Computed values

At the r²SCAN level, MgYCu2 (space group P6_3/mmc) shows a bulk modulus of 77 GPa.